DFT results

tetragonal AlInCu2Se4 (I-4), (102)-oriented surface, outermost layer Se, subsurface Cu2InAlSe2, from the bulk band edges
functional: HSE06
E_vac − E_VBM: 5.84 eV